DFT results

orthorhombic La2RuFeSi4 (010) surface [Amm2], 8.4 Å film by r2SCAN → DOS within ~0.2 eV of E_F 0.461 states/eV per atom, spin polarization near E_F 1.50 %, maximum local spin moment 2.478 Bohr magnetons
Ti2FeCoSb2 [R3m] by r2SCAN (remark: doubtful) → DOS within ~0.2 eV of E_F 0.469 states/eV per atom, spin polarization near E_F -88.80 %, VRH shear modulus G 71.58 GPa, E_VRH 181.1 GPa, C11 216.9 GPa, C12 84.66 GPa
tetragonal ScV2 [I4/mmm] by r2SCAN → DOS within ~0.2 eV of E_F 0.853 states/eV per atom, average Fermi velocity 3.010 10⁵ m/s
orthorhombic Ti3FeN (110) surface [Cmcm], 11.4 Å film by LDA → DOS within ~0.2 eV of E_F 0.795 states/eV per atom
orthorhombic AuF2 [Cmce], atomically thin sheet, 2 layers by r2SCAN+D3(BJ) (remark: doubtful: the k-mesh, or the interpolation on it, may be too coarse) → DOS within ~0.2 eV of E_F 0.357 states/eV per atom
cubic YbHg (110) surface [Pm-3m], 10.4 Å film by HSE06 (remark: doubtful) → DOS within ~0.2 eV of E_F 0.673 states/eV per atom
FeIn2S4 [I-42m], (101) surface, 14.8 Å film by PBEsol → DOS within ~0.2 eV of E_F 0.332 states/eV per atom, spin polarization near E_F -99.91 %, maximum local spin moment 3.071 Bohr magnetons
cubic TiNbVIr (110) surface [F-43m], 6.5 Å film by SOGGA → DOS within ~0.2 eV of E_F 1.154 states/eV per atom
Zr3Au2Zn4 [C2/m], (001) surface, 14.0 Å film by HISS → DOS within ~0.2 eV of E_F 0.527 states/eV per atom
Pt3Sn4 [C2/m], (110) surface, 8.0 Å film by r2SCAN+SOC → DOS within ~0.2 eV of E_F 0.484 states/eV per atom
TiB [Pnma] by PBEsol → DOS within ~0.2 eV of E_F 0.502 states/eV per atom
TaNb3Mo [P-1], (100) surface, 10.3 Å film by HSE06 → DOS within ~0.2 eV of E_F 0.792 states/eV per atom